| compound | space group | case | method | remark | result |
|---|---|---|---|---|---|
| h-boron nitride | - | magnesium substituting for boron adjacent to the nitrogen vacancy, at the measured lattice, charge 0, atom: Mg with 3 N at 1.90 to 2.29 Å and 2 B at 2.44 Å, part of the defect | HSE06 ΔSCF on r2SCAN geometries | such values missed their lab check, which had only other elements; the frozen core may make Mg's shifts 10 to 20% too large | Mg 2p binding energy minus that of magnesium substituting for boron in charge state -1 1.95 eV |
| 4H-silicon carbide | P6$_{3}$mc, hexagonal | chlorine substituting for carbon adjacent to magnesium substituting for silicon, 4H polytype, charge -1, on the C site with 4 Si at 1.88 to 1.90 Å and the Si site with 4 C at 1.88 to 1.89 Å, atom: Mg with 3 C at 2.02 to 2.03 Å and 1 Cl at 2.30 Å, part of the defect | r2SCAN ΔSCF | such values missed their lab check, which had only other elements; the frozen core may make Mg's shifts 10 to 20% too large | Mg 2p binding energy minus that of magnesium substituting for silicon in charge state -2 1.20 eV; initial-state contribution to the Mg 2p core-level shift relative to substitutional Mg on the Si site in charge state -2 1.18 eV; final-state component of the Mg 2p CLS (vs. Mg_Si with q = -2) 0.02 eV |
| cubic diamond (carbon) | - | substitutional magnesium dopant adjacent to a substitutional sulfur dopant, charge 0, atom: Mg with 9 C at 1.80 to 2.29 Å and 1 S at 2.15 Å, part of the defect | PBEsol ΔSCF on r2SCAN geometries | such values missed their lab check, which had only other elements; one k-point can split like atoms by about 0.3 eV; the frozen core may make Mg's shifts 10 to 20% too large | Mg 2p binding energy minus that of magnesium substituting for carbon in charge state -2 3.52 eV |
| alpha-alumina | R$\bar{3}$c, rhombohedral | magnesium substituting for aluminum adjacent to nitrogen substituting for oxygen, charge +2, atom: Mg with 5 O at 1.87 to 2.13 Å and 1 N at 2.13 Å, part of the defect | PBEsol ΔSCF on r2SCAN geometries | such values missed their lab check, which had only other elements; the frozen core may make Mg's shifts 10 to 20% too large | Mg 2p binding energy minus that of magnesium substituting for aluminum in charge state -1 1.73 eV |